Calculated properties

When hexagonal SnSe2 [No. 180] is calculated with r2SCAN+D3(BJ) (remark: doubtful: it includes the strain energy of another functional's geometry), the E_f is -0.1 eV/atom. Experiment gives SnSe2 (P-3m1) a formation enthalpy of -121.34 kJ/mol.
When HfZrTiSe6 [R3] is calculated with PBE+D3(BJ), the E_f is -1.3 eV/atom.
We ran DFT-PBEsol on Ni4AuCuSn2 [R-3m] and found that its E_f is -0.2 eV/atom.
When cubic Ag8SO3 [No. 216] is calculated with DFT-PBEsol, the E_f is 0.0 eV/atom.
When trigonal SnSi2CGe2 [No. 156] is calculated with DFT-PBEsol, the E_f is 0.3 eV/atom.
When trigonal HfNb2Zr3C3N3 [No. 157] is calculated with DFT-PBE, the E_f is -1.1 eV/atom.
When tetragonal BaMoO4 is calculated with DFT-PBE, the E_f is -2.6 eV/atom. As measured, it has a formation enthalpy of -1516.3 kJ/mol (tetragonal, 298 K).
When In3Ga3As2Sb4 [Cm] is calculated with DFT-PBE, the E_f is -0.2 eV/atom.
When rhombohedral LaAlO3 [R-3c] is calculated with optB88-vdW, the E_f is -3.7 eV/atom. Experimentally, LaAlO3 (R-3c) has a formation enthalpy of -3588 kJ/mol for La2Al2O6 (298 K).
When stishovite (SiO2) [No. 136] is calculated with DFT-PBE (remark: doubtful: it includes the strain energy of another functional's geometry), the E_f is -2.5 eV/atom. Experiment gives it a formation enthalpy of -874.4 kJ/mol, or -3.0207 eV/atom (stishovite, 298 K).
We ran DFT-PBEsol on NiCu2 [Immm] and found that its E_f is 0.0 eV/atom.
When a 2D sheet of Bi3SbSe4Te2 is calculated with DFT-PBE, the E_f is -0.3 eV/atom.
We ran DFT-r2SCAN on wurtzite CdSe [P63mc] (remark: doubtful: it includes the strain energy of another functional's geometry) and found that its E_f is -0.7 eV/atom. Experiment gives it a formation enthalpy of -136.4 kJ/mol, or -0.7068 eV/atom (α, 298.15 K, emf).
When cubic ordered Cs0.75K0.25Cl [No. 229] is calculated with DFT-PBE, the E_f is -1.9 eV/atom.
We ran vdW-DF-cx on monoclinic BaSr2CdFe2O6 [No. 8] and found that its E_f is -2.1 eV/atom.
We ran DFT-PBEsol on hexagonal KCoNiIn9 [No. 187] and found that its E_f is -0.1 eV/atom.